First-principles data

Calculations on Al(CH3)3 adsorbed on Al-terminated θ-CuAl2(001) precovered with 1.1 iPr-amd per nm² (1.83 nm² cell, iPr-amd: N,N'-diisopropylacetamidinate) with rev-vdW-DF2 yield a d_min(Al_ads-Al_surf) of 2.70 Å, a shortest adsorbate-to-substrate C–Al bond distance of 2.27 Å and a longest Al–C bond in the adsorbed species of 2.15 Å.

Calculations on AlI₃ adsorbed on the Al/Ir-terminated (110) surface of IrAl precovered with Al at 3.9 nm⁻² (slab cell with a surface area of 1.02 nm²) with rev-vdW-DF2 (remark: it may split as it lands) yield a d_min(Al_ads-Al_surf) of 2.61 Å, a shortest adsorbate-to-substrate I–Al bond distance of 2.65 Å and a longest Al–I bond in the adsorbed species of 2.92 Å.

Calculations on adsorbed AlH(CH₃)₂ on Al-terminated NiAl(100) with rev-vdW-DF2 (remark: some starts fell apart, so it may be short-lived) yield a d_min(Al_ads-Al_surf) of 2.74 Å, a shortest adsorbate-to-substrate C–Al bond distance of 2.13 Å, a shortest adsorbate-to-substrate H–Al bond distance of 1.69 Å, a longest Al–C bond in the adsorbed species of 2.25 Å and a r(Al–H) within the adsorbate of 1.82 Å.

Calculations on AlClF2 adsorbed on Al-terminated D023-ZrAl3(110) with rev-vdW-DF2 yield a d_min(Al_ads-Al_surf) of 2.81 Å, a shortest adsorbate-to-substrate Al–Zr bond distance of 2.86 Å, a shortest adsorbate-to-substrate F–Al bond distance of 1.89 Å, a r(Al–Cl) within the adsorbate of 2.14 Å and a r(Al–F) within the adsorbate of 1.84 Å.

Calculations on AlH2(Me-amd) adsorbed on Al-terminated Ni2Al3(10-11) (Me-amd: N,N'-dimethylacetamidinate) with rev-vdW-DF2 yield a d_min(Al_ads-Al_surf) of 2.54 Å, a shortest adsorbate-to-substrate N–Al bond distance of 2.00 Å, a shortest adsorbate-to-substrate C–Al bond distance of 2.08 Å, a shortest adsorbate-to-substrate H–Al bond distance of 1.75 Å, a r(Al–N) within the adsorbate of 2.00 Å and a longest C–N bond in the adsorbed species of 1.52 Å.